First-principles data

Q: What does HSE06 give for tetragonal K6Si2H5S4Cl [I4, #79]?
A: The computed direct gap Eg^dir is 4.84 eV, the D_calc is 1.78 g/cm³ and the energy relative to competing phases is 23 meV/atom.

Task: estimate the r2SCAN result for monoclinic Ca2WTeO8 [P2, #3].
Answer: K0 103 GPa

Q: What does r2SCAN give for Zr3Cd2B4 [P-3m1]?
A: The K0 is 135 GPa.

Q: What does r2SCAN give for tetragonal Mg3Pd6Ga2Bi [I4/mmm, #139]?
A: The net magnetization is 0.0 Bohr magnetons per atom.

Q: What does r2SCAN give for a single phosphorus impurity atom in tetragonal Pt5Ga2Si8 [I4/m, #87]?
A: The solution energy of P relative to its pure element is 0.67 eV, the solution energy of P referenced to its chemical potential at saturation is 1.34 eV, the ΔV_rel(P) is 1.2 Å3 and the heat of solution at saturation minus that from the element is 0.67 eV.

Task: estimate the r2SCAN result for Zr3O3N2 [Cmcm].
Answer: D_calc 5.06 g/cm³, energy relative to competing phases 7 meV/atom and atomization energy per atom 7.28 eV per atom

Q: What does HSE06 give for tetragonal CsMgTeBr [P-42m, #111]?
A: The computed E_gap is 3.4 eV.

Task: estimate the LDA result for the (10-1) surface of CaHf15C8N8 [Pm].
Answer: γ_surf 1.9 J/m^2

Task: estimate the r2SCAN result for rhombohedral Cs3Ga6IrS12 [R3, #146].
Answer: D_calc 3.10 g/cm³ and atomization energy per atom 3.75 eV per atom

Q: What does PBEsol give for the (10-10) surface of TlLaO(CO3) [P-6m2]?
A: The γ_surf is 0.4 J/m^2.

Task: estimate the r2SCAN result for tetragonal YPd5Tl2 [I4/mmm, #139].
Answer: E_f -0.4 eV per atom

Q: What does r2SCAN give for the (10-13) surface of Li6Zn2P [P-3m1]?
A: The WF is 2.8 eV.

Task: estimate the r2SCAN+rVV10 result for tetragonal K2CuAlF6 [I4/mmm, #139].
Answer: volume 13 Å³/atom

Task: estimate the HSE06+D3 result for monoclinic TlIn2GaO4(OH)4 [P21, #4].
Answer: computed Eg^SOC 2.93 eV, D_calc 6.93 g/cm³ and energy relative to competing phases 25 meV/atom

Q: What does HSE06 give for cubic La3Y2Ga3O12 [Ia-3d, #230]?
A: The computed E_gap is 4.8 eV.

Q: What does r2SCAN with the RPA's correction give for a neutral platinum vacancy in cubic LuPt7 [Fm-3m, #225]?
A: The RPA-corrected platinum vacancy formation energy is 1.24 eV.

Task: estimate the r2SCAN result for tetragonal FeCo2Ni2 [P4/mmm, #123].
Answer: E_f -0.1 eV per atom

Task: estimate the r2SCAN+rVV10 result for tetragonal KCrP [P4/nmm, #129].
Answer: modulus of elasticity in shear 11 GPa and Young's modulus of elasticity 28 GPa

Q: What does DD-r2SCANH with spin-orbit coupling give for CuAu-ordered In0.5Al0.5As?
A: The computed E_gap is 1.5 eV.

Q: What does B3LYP give for Sn12Ge11TeO48 [P-1]?
A: The E_f is -1.6 eV per atom.

Q: What does r2SCAN give for Co4Al3Ge [Im-3m]?
A: The net magnetization is 0.0 Bohr magnetons per atom.

Task: estimate the r2SCAN result for the (121) facet of orthorhombic La2Ni3Ge5 [Ibam, #72] (spin-unpolarized).
Answer: γ_surf 1.2 J/m^2

Task: estimate the r2SCAN result for rhombohedral ordered Sr0.5Ca0.5HfO3 [R3, #146].
Answer: electronic dielectric permittivity εel (r2SCAN meta-GGA) 4.04

Q: What does r2SCAN give for orthorhombic TaRh4Zn2 [Cmmm, #65]?
A: The E_f is -0.5 eV per atom.